compound; symmetry; method; result
RbK2Br3; I4/mmm, no. 139; HSE06; calculated bandgap 5.6 eV
Sr2CoTaO6; Fm-3m; r2SCAN; cell volume per atom 12 Å³ per atom
NaLiO; Pnma; r2SCAN; "mass per unit volume 2.61 g/cm^3; energy relative to competing phases 39 meV per atom; cohesive energy E_c 3.46 eV atom⁻¹"
Ba3NiRu2O9; P63/mmc; r2SCAN; "largest altermagnetic splitting between spin-up and spin-down bands 0.05 eV; stabilization energy of the best altermagnetic state over the best non-altermagnetic state 7.5 meV per magnetic atom"